DFT results

compound & space group & system & theory & remark & result \\
\hline
substrate-free ZrO2 film with a thickness of 6 cation layers, cut parallel to the (100) plane of the polar Pca21 crystal & - & polar c axis, coverage of 2 HCl per 26 Å² on each face & r2SCAN+rVV10 & not checked against measurements; the bare film is only metastable & integral adsorption energy per HCl, starting from the uncovered film (negative for exothermic uptake) -1.494 eV \\
CO_ad on the CoAl(110) facet terminated by both Al and Co and already bearing O adatoms at an areal density of 6.6 nm⁻² & - & A = 0.91 nm² & optB88-vdW//rev-vdW-DF2 & the same calculation in rev-vdW-DF2 missed its lab check on clean surfaces; the program warned about an electronic state & binding energy to the surface (negative if bound) -2.24 eV; change in E_ads with respect to the pristine surface (positive = less strongly bound) -0.01 eV \\
one excess H₂O, molecular or hydrolysed into two hydroxyls, in a-GaZnO (Ga:Zn = 1:2) & - & at a site beside a void where it rests at charge 0 as two hydroxyls, with O bonded to Zn at 1.98 Å, Zn at 2.00 Å, Zn at 2.11 Å, and O bonded to Zn at 1.89 Å, Zn at 1.94 Å, Zn at 2.22 Å & DD-PBE0 & a learned potential made the glass; not checked against measurements, and a related check on crystals missed; one site in one model & ΔE(molecule → 2 OH) -0.76 eV \\
the gas-phase oxidative addition IrCl(CO)3 + CH4 → IrH(CH3)Cl(CO)3 & - & - & ωB97M-V//ωB97X-D3(BJ) & - & Eckart tunnelling correction κ for the highest-energy TS at 100 °C 2; Eckart tunnelling correction κ for the highest-energy TS at 200 °C 1.5; Eckart tunnelling correction κ for the highest-energy TS at 300 °C 1.3; Eckart tunnelling correction κ for the highest-energy TS at 400 °C 1.2 \\
orthorhombic Sb2Se3 & - & Sn-on-Sb substitution, Wyckoff position 4c, coordinated by 5 Se at an average distance of 2.84 Å & DD-RSH-CAM & - & d_NN(Sn–Se) at q = +1 2.53 angstrom; Sn displacement from the ideal lattice site, charge state +1 0.55 angstrom; d_NN(Sn–Se) at q = -1 2.73 angstrom; Sn displacement from the ideal lattice site, charge state -1 0.22 angstrom \\
hydroxylated monoclinic HfO2(-111) surface (2.3 terminal OH/nm², 2.3 bridging OH/nm²) & - & Br atom (bonded to Hf of the surface; accepting an H bond from O) of reacted SiBr4 (split into Br3Si (on Hf and O) and Br (on Hf)), surface coverage 0.76 nm⁻² & PBEsol ΔSCF on r2SCAN+rVV10 geometries & its lab check passed, but had no case like this; other products may be lower & Br 3d5/2 core-level binding energy (CLBE, from the surface's pre-adsorption vacuum level, aligned to one measured peak) 73.08 eV \\
silanol-terminated SiO2(101) in the α-cristobalite structure, α_OH = 4.9 OH/nm² (single silanols only) & - & reaction O-AlEt2* + O3 → O-AlEt(CH2CH2-OOOH)* (oxidant's insertion; following O-H* + AlEt3 → O-AlEt2* + C2H6; the grafted Al is bonded to one O and one OH of the surface), surface supercell of 1.63 nm² & HSE06-D3(BJ)//r2SCAN+rVV10 & not checked against measurements & reaction energy from separated reactants to product -2.13 eV; E_rxn at the most stable site found (product vs. separated reactants) -2.57 eV \\
diamond (C) & - & substitutional B atom next to a substitutional Sn atom, charge 0, spin 1/2, about C3v symmetry, nucleus: C with 4 C at 1.52 to 1.55 Å, 2.21 Å from the atom with the most spin, mean of 3 alike & PBEsol on HSE06 geometries & - & carbon-13 contact hyperfine coupling 32.9 MHz; b(¹³C) (where A∥ = a + 2b) 5.19 MHz; Voronoi spin population of the atom 0.043 electrons \\
amorphous InGaZnO4 of low density (4.75 g/cm³) & - & O atom (bonded to 2 In, 1 Ga and 1 Zn; 2.67 Å from the defect) at an O vacancy with one H 4.1 Å away (charge +1; as H on metal; the missing O was bonded to 2 Ga and 1 Zn; the metals nearest to the vacant site are Zn at 2.0 Å, Ga at 2.5 Å, Ga at 3.3 Å, In at 3.6 Å and In at 3.7 Å) & LAK on r2SCAN geometries & such values missed their lab check; a learned potential made the glass; includes a lasting rearrangement of the glass & ¹⁷O quadrupole coupling constant (C_Q) -3.06 MHz \\
α-Al2O3 & R-3c & La on Al's site next to Mg on Al's site, in its lowest form at each charge & HSE06 & the supercell may bias an open shell's anisotropy; not checked against measurements & (0/-1) charge transition level above the VBM at -1.5% hydrostatic volume change 1.518 eV; (0/-1) charge transition level above the VBM at +1.5% hydrostatic volume change 1.490 eV; (0/-1) charge transition level above the VBM at -2% biaxial strain in the (001) plane 1.589 eV; (0/-1) charge transition level above the VBM at +2% biaxial strain in the (001) plane 1.221 eV; (0/-1) charge transition level above the VBM at -1% strain under uniaxial stress along [100], most favorable defect orientation 1.536 eV; (0/-1) charge transition level above the VBM at +1% strain under uniaxial stress along [100], most favorable defect orientation 1.481 eV \\
C-type Y2O3 & - & O self-interstitial, total magnetic moment 0 μB for q = +2 and 1 μB for q = +1 & DD-r2SCAN & the host itself traps this carrier about as well & (2+/+) double donor level above the valence band 0.99 eV; (2+/+) double donor level below the conduction band 5.83 eV \\
TaN & P-62m & S bound to the Ta vacancy, lowest in energy of the symmetry-distinct Ta sites & RPBE on rescaled r2SCAN geometries & not checked against measurements; the small cell strains the interstitial, raising its energy; includes the vacancy's move to another kind of site & common logarithm of the vacancy content per matrix atom that puts half of the S in S–vacancy complexes at 100 °C -25.3; common logarithm of the vacancy content per matrix atom that puts half of the S in S–vacancy complexes at 400 °C -14.2; common logarithm of the vacancy content per matrix atom that puts half of the S in S–vacancy complexes at 800 °C -9.1 \\